With HSE06, we obtain for C12H10Cl2NNaO5 in P-1 a calculated band gap of 2.17 eV.
Calculations on C4KNi3O12 in R32 with r2SCAN+U yield a site moments (Ni) of 1.66 μB.
Calculations on AcNaPo2 in R-3m with r2SCAN+rVV10 yield a nearest neighbours (Na–Po) of 3.35 Å and a nearest neighbours (Ac–Po) of 3.41 Å.
With r2SCAN+rVV10, we obtain for RbMgIn2Cl5 in Immm an electron density of states mass of 2.0 m_e, an effective density of conduction states at 300 K of 6.9e+19 per cm³, a distance to the next conduction band of 0.18 eV, a hole mass of 1.0 m_e, a hole density of states mass of 2.4 m_e and an effective density of valence states at 300 K of 9.5e+19 per cm³.
Calculations on Ag3Au4Ga in I4/mmm with r2SCAN yield a mean interband ε2 from 800 to 2500 nm of 42.
With r2SCAN, we obtain for Pd3RhSb2 in Ibam a permittivity at 633 nm (ε1) of -5.1 and a permittivity at 633 nm (ε2) of 19.
With r2SCAN, we obtain for AgBa6Pt2Rh in R3 a volume of 40.0 Å³/atom.
Calculations on Al2Ca2HMnO13Si3 in P21/m with r2SCAN+U yield a bulk over shear modulus of 2.12, a longitudinal sound speed of 7.74 km/s, a transverse sound speed of 4.16 km/s, a mean sound speed of 4.65 km/s, a Debye temperature of 633 K and a minimum lattice thermal conductivity of 1.9 W/(m K).
Calculations on BaSrGa2 in P4/mmm with r2SCAN yield a field gradient Vzz (Ba) of -4.29 ×10²¹ V/m², a field gradient's asymmetry (Ba) of 0.00, a quadrupole coupling size (Ba) of 24.5 MHz, a highest NQR line (Ba) of 12.2 MHz, a field gradient Vzz (Sr) of 3.76 ×10²¹ V/m² and a field gradient's asymmetry (Sr) of 0.00.
With r2SCAN shifted to the HSE06 gap, we obtain for BaFe2OS2 in Pmmn a refractive index at long wavelengths of 2.36, an electronic permittivity of 5.55, a refractive index at 589 nm of 2.64, a birefringence at long wavelengths of 0.274, a birefringence at 589 nm of 0.595 and an onset of direct absorption at 1 per μm of 2.51 eV.
With r2SCAN, we obtain for In4La5Sr in P4/mmm a states at the Fermi level per eV per atom of its element (Sr 4d) of 0.38, a states at the Fermi level per eV per atom of its element (La 5d) of 0.55, a states at the Fermi level per eV per atom of its element (La 4f) of 0.061, a states at the Fermi level per eV per atom of its element (In 5s) of 0.041 and a states at the Fermi level per eV per atom of its element (In 5p) of 0.20.
Calculations on AsCCrNa2O7 in P21/m with r2SCAN+U shifted to the HSE06 gap yield a refractive index at 589 nm (along b) of 1.62, a refractive index at 589 nm (nearly perpendicular to the bc plane) of 1.66 and a refractive index at 589 nm (at 9° from c) of 1.74.
Calculations on CoMn4Ti5 in P4/mmm with r2SCAN yield a magnetisation of 0.20 T and a spin polarisation at Fermi level of -74 %.
Calculations on Ba2BiO5Zn in Cmc21 with r2SCAN yield a nearest neighbours (Zn–O) of 1.91 Å, a nearest neighbours (Bi–O) of 2.14 Å and a nearest neighbours (Ba–O) of 2.62 Å.
With r2SCAN, we obtain for Al2LaNi3 in P6/mmm a states at the Fermi level of 0.54 per eV per atom.
Calculations on AgCa5Zn2 in I4/mcm with r2SCAN yield a formation energy of -0.22 eV/atom.
Calculations on H2InRb in Cmcm with r2SCAN yield a nearest neighbours (In–H) of 1.83 Å and a nearest neighbours (Rb–H) of 2.96 Å.
Calculations on CaGe2Ir2 in P4/nmm with r2SCAN yield an interband ε2 (0.5 eV) of 52, an interband ε2 (0.75 eV) of 47, an interband ε2 (1 eV) of 36, an interband ε2 (1.25 eV) of 28, an interband ε2 (1.5 eV) of 28 and an interband ε2 (2 eV) of 15.
Calculations on PrNiIn in P-62m with r2SCAN yield a permittivity at 633 nm (ε1) of 0.00 and a permittivity at 633 nm (ε2) of 26.
With r2SCAN + spin-orbit coupling, we obtain for Bi3InS6 in R3m a valence spin splitting of 15 meV, a valence spin splitting coefficient α of 0.24 eV Å, a conduction spin splitting of 11 meV and a conduction spin splitting coefficient α of 0.45 eV Å.
With r2SCAN+rVV10, we obtain for AgBiCs2 in Cmcm a hole mass (along a) of 2.2 m_e, a hole mass (along c) of 2.7 m_e and a hole mass (along b) of 3.6 m_e.
Calculations on Pt2SrZr2 in I4/mmm with r2SCAN yield a calculated band gap of 0.00 eV.
Calculations on C2GaHf4P in P-6m2 with r2SCAN yield a reflectance (450 nm) of 42 %, a reflectance (550 nm) of 43 %, a reflectance (633 nm) of 48 % and a reflectance (650 nm) of 50 %.
With r2SCAN+U, we obtain for NaSr2UF8 in I4/mmm a magnetic moment of 0.25 μB/atom.